## aqueous cleavage of the Si-H bond of Si(SiH3)3-H (a cluster model of silicon) by two HF, 3 further explicit waters, etchant at 1 mol/L, its parts already together, direct path with no adduct
B3LYP-D4/C-PCM results
remark: this method missed its lab check
increase in Gibbs energy at 25 °C across the pair of points setting the barrier in ωB97M-V: 117.4 kJ/mol

## the aqueous cleavage of the Ge-O bond of Ge(OH)F2-OGe(OH)3 (a cluster model of GeO2) by F⁻, 3 further explicit waters, etchant at 1 mol/L, associative path
B3LYP-D4/C-PCM results
remark: this method missed its lab check
increase in Gibbs energy at 25 °C across the pair of points setting the barrier in ωB97M-V: 22.0 kJ/mol